compound  space group  case  theory  remark  substitutional energy [eV]
MgTe₂  Pnnm, #58  tellurium-site antimony, 1 in 32  r2SCAN+D3(BJ)-ATM  doubtful: it includes the strain energy of another functional's geometry  1.3
BaNb₂O₆  Pbam, #55  niobium-site iridium, 1 in 8  vdW-DF2  doubtful: it includes the strain energy of another functional's geometry  8.7
Sc₃CoIn  P6₃/mmc, #194  cobalt-site iron, 1 in 6  r2SCAN+rVV10  -  0.9
pseudobrookite MgTi₂O₅  -  magnesium-site indium, 1 in 6  DFT (LDA)  doubtful: it includes the strain energy of another functional's geometry  3.6
CsRbTeSe  P3m1  As substituting for Te, 1 in 9  TM  doubtful: it includes the strain energy of another functional's geometry  1.6
CaY2HfAs4  P2/m  Ta substituting for Hf, 1 in 4  vdW-DF2  doubtful: it includes the strain energy of another functional's geometry  2.0
Ga₄Al₂PAs₅  R3, #146  arsenic-site bismuth (site 2 of 3), 1 in 20  DFT-r2SCAN  -  1.4
chalcopyrite CuInS2  I-42d  As substituting for Cu, 1 in 8  DFT-r2SCAN  -  2.7